Computed values

Calculations on the cubic perovskite caesium magnesium chloride (100) surface (No. 221) with r2SCAN+rVV10 (remark: from the mean of two faces 1.8 eV apart; about 1.2 eV more on a face of like energy) yield an ionisation potential from a semi-local functional of 6.84 eV and an electron affinity E<sub>ea</sub> calculated with a semilocal XC functional of 1.79 eV.
Calculations on BiSr<sub>2</sub>BaI<sub>3</sub> (No. 152) with HSE06 yield a calculated band gap E<sub>g</sub> of 1.7 eV.